MEAM (force field) predicts that cubic TiC (+1% axial strain in the [111] direction) has a strain energy per atom of 1.097 meV/atom and a uniaxial stress σ (positive in tension) of 3.253 GPa.